Computed values

1. porous low-k organosilicate glass (SiCOH) with two methyl groups per three Si atoms (simulated as Si27C18O45H54), reaction Si-CH3 + H2S → Si-SH + CH4 of one molecule with one Si-CH3 bond, at the saddle point for cleavage of one 1.84 Å bond selected for a low-lying TS, attacked Si coordinated to 3 O and 1 C, departing C to 3 H and 1 Si at 111°, 111° and 112° relative to that bond: r²SCAN+rVV10 (remark: the glass is a bond-switching model) wavenumber of the imaginary mode with the remaining glass immobilised 618 1/cm, internuclear distance r between the attacked silicon and the leaving carbon 2.14 angstrom, distance of the molecule's sulfur atom from the attacked silicon atom 2.58 angstrom, distance of the transferred hydrogen atom from the molecule's sulfur atom 1.85 angstrom, C(leaving)–H(transferred) distance 1.27 angstrom
2. low-density amorphous form of SiO2, reaction Si-O + H2 → Si-H + H-O of one molecule with one Si-O bond, TS for attack on Si with 4 O ligands, at one bond of length 1.62 Å selected for a low transition state, leaving O attached to 2 Si at 129° relative to the bond: r²SCAN+rVV10 (remark: the glass is a bond-switching model) wavenumber of the imaginary mode with the remaining glass immobilised 1162 1/cm, internuclear distance r between the attacked silicon and the leaving oxygen 1.80 angstrom, interatomic distance from the attacked Si center to the attacking H of the reacting molecule 1.64 angstrom, H–H separation between the attacking and transferring atoms of the molecule 1.17 angstrom, O(leaving)–H(transferred) distance 1.13 angstrom